DFT results

Q: What does r2SCAN+rVV10//rev-vdW-DF2 give for the reaction Ru(C6H6)(tmm)* → Ru(tmm)* + C6H6* on Ru(0001) precovered with 10.1 H per nm² (1.59 nm² cell, tmm: trimethylenemethane) (remark: the same calculation in rev-vdW-DF2 missed its lab check on clean surfaces' barriers; the search may have missed a lower arrangement of the layer; any barrier to entering the layer is left out; DFT didn't follow the whole path)?
A: The apparent activation barrier, referenced to the gas-phase reactant is -0.80 eV.

Q: What does RPBE//rev-vdW-DF2 give for the reaction MoH2Cp2* → MoH2(Cp)* + (Cp)* on Mo(110) precovered with 11.4 NH per nm² (1.75 nm² cell)?
A: The apparent activation barrier, referenced to the gas-phase reactant is 3.02 eV.

Q: What does RPBE//rev-vdW-DF2 give for the decomposition of H2O* into OH* and H* over Ir(211) with MeCp preadsorbed at 1.6 × 10¹⁴ cm⁻² (simulation cell of 1.82 nm² in the surface plane) (remark: any barrier to entering the layer is left out)?
A: The apparent activation barrier, referenced to the gas-phase reactant is 0.39 eV.